First-principles data

Q: What does AM05 give for BaSr3Pd4Ag2 [C2]?
A: The cell volume per atom is 24.2 A^3/atom.

Task: estimate the LDA (VWN) result for tetragonal FePt [P4/nmm].
Answer: N(E) within ~0.2 eV of E_F 0.911 states/eV per atom, ⟨v_F⟩ 3.512 10⁵ m/s, spin polarization near the Fermi level -21.33 % and maximum local spin moment 2.740 μB
Experiment gives FePt (CuAuI type, P4/mmm) an ordered moment of 2.8 μB (for Fe, 300 K, ordered, moment parallel to c, neutron diffraction).